First-principles data

| Formula | System | Theory | Remark | Relative energy with respect to the average oxygen site, charge +1 [eV] |
|---|---|---|---|---|
| H interstitial in amorphous In-Sn-Zn-O (In:Sn:Zn = 1:1:1) | site average, O bonded to 2×In + 2×Zn | r2SCAN | a learned potential made the glass; not checked against measurements | -0.12 |
| H interstitial in amorphous In-Hf-Zn-O (In:Hf:Zn = 3:1:2) | site average, O bonded to 2×In + 2×Zn | r2SCAN | a learned potential made the glass; not checked against measurements | 0.02 |
| interstitial H in amorphous In-Sn oxide (In:Sn = 5:1) | mean over O sites bonded to 1 In + 2 Sn | r2SCAN | a learned potential made the glass; not checked against measurements | 0.17 |
| interstitial H in non-crystalline In-Ge oxide of metal ratio In:Ge = 5:1 | site average, O bonded to 1×In + 2×Ge | r2SCAN | a learned potential made the glass; not checked against measurements | 0.50 |